Calculated properties

[PBEsol0] cubic Ba2ZrPbO6 (Fm-3m), +0.5% strain applied along the [111] axis: computed min. direct gap = 4.567 eV
[PBEsol+D3(BJ)] orthorhombic InAl2P2N (Imm2): conduction-band effective mass = 0.16 mₑ
[PET-OMAD-S (machine-learned potential)] rhombohedral ScKSe2 (R3m): formation energy = -1.5 eV/atom
[r2SCAN-L] cubic TiAgCu4 (F-43m): mean atomic volume = 13 A^3/atom
[rev-vdW-DF2] tetragonal Pt5GaP (P4/mmm), -3% strain applied along the [110] axis: mean atomic volume = 15 A^3/atom
[HSE06] trigonal Ti6N2O (P-31m) (remark: doubtful: it includes the strain energy of another functional's geometry): formation energy = -1.6 eV/atom
[SG4] hexagonal FrScSe2 (P6_3/mmc): mean atomic volume = 29 A^3/atom
[r²SCAN] BaScCuTe3 (Cmcm) (remark: without LO-TO splitting): ω_max(Γ) = 212 1/cm